Simulation summary

[r2SCAN on HSE06 geometries] monoclinic HfO2 (P21/c, No. 14), F_O–F_i pair, charge +1, spin 1/2, on the O site with 3 Hf at a mean 2.08 Å, about C1 symmetry, nucleus: O with 3 Hf at 2.07 to 2.16 Å and 1 O at 2.22 Å, 2.22 Å from the atom with the most spin (remark: a lower, rearranged state exists): quadrupole coupling eQVzz/h of ¹⁷O = -3.35 MHz, net spin on the atom (in its Voronoi cell) = 0.230 electrons
[r2SCAN on HSE06 geometries] zircon-type ZrSiO4, N_O center, charge 0, spin 1/2, about Cs symmetry, nucleus: O with 1 Si at 1.63 Å and 2 Zr at 2.13 to 2.29 Å, 2.86 Å from the atom with the most spin, mean of 2 alike: quadrupole coupling eQVzz/h of ¹⁷O = -2.63 MHz, net spin on the atom (in its Voronoi cell) = 0.009 electrons